First-principles data

When ZnPbTe2 (P4/mmm, No. 123) is calculated with DFT-r2SCAN, the energy of formation is 0.0 eV/atom.

We ran MACE-MPA-0 (machine-learned potential) on Au6TaSb (P4/mmm, No. 123) (remark: without LO-TO splitting) and found that its top optical phonon is 119 cm-1.

When CoPtFe6 (P-6m2) is calculated with r2SCAN+rVV10 (remark: not the ground state), the volume is 12 Å³/atom.

We ran AM05 on Ni4TiS4 (I-42m, No. 121) and found that its density of states within about 0.2 eV of the Fermi level is 0.794 states/eV per atom.

We ran DFT-r2SCAN on Nb5W2 (R-3m) and found that its volume is 17 Å³/atom.

When H8NC3Cl (P21/c, No. 14) ([010] axis strained uniaxially by +2.4%) is calculated with r2SCAN+D3(BJ)-ATM, the static permittivity is 4.

We ran MS-B86bl on In4RhIr (P4/mmm, No. 123) and found that its calculated band gap is 0.0 eV.

We ran MACE-MPA-0 (machine-learned potential) on In2NiAg3Au2 (Amm2, No. 38) and found that its bulk modulus is 94 GPa.

We ran DFT (LDA) on HgNi2Sc3 (P4/mmm, No. 123) and found that its energy of formation is -0.5 eV/atom.

We ran DFT-r2SCAN on Al4Ni2CoPt (Amm2, No. 38) and found that its volume is 12 Å³/atom.

We ran SevenNet-0 (machine-learned potential) on Cr4N3 (I4/mmm) and found that its bulk modulus is 274 GPa.

When Zn2BaO3 (Immm, No. 71) is calculated with DFT-r2SCAN, the energy of formation is -2.0 eV/atom.